DFT results

| Formula | Space group | System | Theory | Remark | Result |
|---|---|---|---|---|---|
| HfZrO4 | Pc | C on O's site next to a vacancy of O, polar orthorhombic phase, Hf and Zr in alternate (001) planes, charge -1, spin 1/2, on the O site with 1 Hf and 2 Zr at a mean 2.11 Å and the O site with 2 Hf and 2 Zr at a mean 2.19 Å, about C1 symmetry, nucleus: O with 2 Zr at 2.13 to 2.18 Å and 2 Hf at 2.13 to 2.28 Å, 2.18 Å from the atom with the most spin | HSE06 | this charge is never the stable one | net p-electron spin within the atom's projector augmented-wave sphere 0.009 electrons |
| *TiBr4 + *SiH3 → *TiBr3 + *SiH3Br on Si-terminated C54-type TiSi2(111) | - | - | RPBE//rev-vdW-DF2 | this method puts whole depositions too far uphill; a pose with a barely broken bond is lower | energy of reaction with all species adsorbed separately 0.03 eV |
| a shorted capacitor of wurtzite AlN (0001) between Mo(110) electrodes | - | 12 cation planes thick, bcc Mo strained to fit the film, abrupt single-domain model | r2SCAN+rVV10 | not checked against measurements | lowest eigenvalue of the in-plane strain tensor of the electrode matched to the film (tension positive) -1.3 %; maximum in-plane principal strain applied to the electrode to match the film (positive for tension) 0.8 % |
| Σ3 (111)[1-10] symmetric tilt grain boundary in fcc Cu | - | normal tensile loading at 0 K, zero lateral strain, bicrystal of 12 sites, 2.5 Å minimum width, 12 Å GB spacing, cutoff 450 eV | RPBE | not checked against measurements; usually a few % past an instability | ideal tensile strength (ITS, max. normal stress) 18.8 GPa |
| unsupported MgO(110) film (NaCl structure, Fm-3m, 10 cation layers) | - | 5 adsorbed H2O per face in a 2×2 cell (50 Å²) | r2SCAN on r2SCAN+rVV10 geometries | the same calculation in r2SCAN+rVV10 missed its lab check | surface energy γ (mean of both faces, relative to the crystal and free H2O at 0 K) -0.66 J/m2; reaction energy per H2O taken up by the bare film (negative if exothermic) -1.969 eV |
| surface reaction SiCl4_ads → SiCl3_ads + Cl_ads on tetragonal MoSi2(110) terminated by both Mo and Si atoms | - | - | RPBE//rev-vdW-DF2 | not checked against measurements | energy of reaction with all species adsorbed separately -0.51 eV |
| unimolecular decomposition of the free TaClBr2 cation to Cl + TaBr2⁺ | - | - | ωB97M-V//ωB97X-D3(BJ) | not checked against measurements | ΔE_diss(0 K) 4.99 eV |
| SiHI3 adsorbed on the Si-terminated CoSi2(111) surface | - | - | rev-vdW-DF2 | this method missed its lab check on binding energies | adsorption Gibbs free energy ΔG_ads(T, p) at T = 200 °C and p = 10 Pa, harmonic approximation 0.69 eV; adsorption Gibbs free energy ΔG_ads(T, p) at T = 300 °C and p = 10 Pa, harmonic approximation 0.96 eV; adsorption Gibbs free energy ΔG_ads(T, p) at T = 400 °C and p = 10 Pa, harmonic approximation 1.22 eV |
| SiO2(101) (α-cristobalite, 4.9 single silanols/nm²) | - | band of the O-H stretch of weakly hydrogen-bonded OH bonded to Si (2 modes per cell) at the reacting site before the step O-H* + Mo(NtBu)2(NMe2)2 → O-Mo(NtBu)2(NMe2)* + HNMe2, in-plane cell area of 1.6 nm² | r2SCAN+rVV10 | - | mean length of the bonds involved in the stretch 0.968 Å; Cartesian interatomic force constant along the bond 47.1 eV/Å²; HB length (H...O) 2.30 Å |
| the (21-33) twin boundary in WC-type MoP | - | - | PBEsol | not checked against measurements | grain boundary energy 1.544 J/m2 |
| LiNi2Sn | Fm-3m | - | HSE06 | not checked against measurements; the lattice has imaginary phonons at 295 K in one or more functionals; this method has a lower state, which isn't used | specific Sharvin conductance, (001) plane 1.00 ×10¹⁵ S/m²; specific Sharvin conductance, (110) plane 1.01 ×10¹⁵ S/m²; specific Sharvin conductance, (111) plane 1.05 ×10¹⁵ S/m²; mean ballistic G/A, averaged over all planes 1.02 ×10¹⁵ S/m² |
| cyclo-C(CHC)CH(O)CHCHCHCH adsorbed on Ru(10-11) | - | - | optB88-vdW//rev-vdW-DF2 | the same calculation in rev-vdW-DF2 missed its lab check | E_form (ref. CH4(g), H2O(g), H2(g)) 6.41 eV |
| reaction Cu(hfac)2* → Cu(CF3C(O)CC(CF3)O)(hfac)* + H* on Al-terminated θ-CuAl2(001) precovered with 15.9 Al per nm² | - | 1.83 nm² cell, hfac: hexafluoroacetylacetonate | optB88-vdW//rev-vdW-DF2 | the same calculation in rev-vdW-DF2 missed its lab check on clean surfaces' barriers; only an estimate, as no saddle converged; it binds differently on the clean surface | TS energy shift, covered minus clean surface, gas-referenced 1.91 eV |
| an O vacancy near the interface of SiO2 on the polar faces of GaN | - | 4.1 Å into the amorphous SiO2 from interface 2, the N face, (000-1), of GaN against SiO2, at a site bonded to 2 Si | r2SCAN | one site in one model; shallow levels aren't counted | stable charge state at the VBM of GaN 2 e; lowest-energy charge state with the Fermi level at the GaN CBM 0.00 e |
| extra lanthanum atom in CH2-bridged organosilicate glass (SiCOH) with a CH2 bridge fraction of 0.25 | - | charge q = +1, average of all cells | PBEsol on r2SCAN geometries | not checked against measurements; the glass is a bond-switching model; a lower path may be missing; a saddle is unconfirmed | Em (10 Å, from lowest-energy site) 2.41 eV |
| HfF4(100) surface | - | reaction HfBr* + 3 F* → Hf vacancy + HfF3Br(g) at a top Hf atom (originally bonded to 6 F), surface area of 1.52 nm² per cell | RPBE//r2SCAN+rVV10 | not checked against measurements | E_des(etch product) 0.62 eV |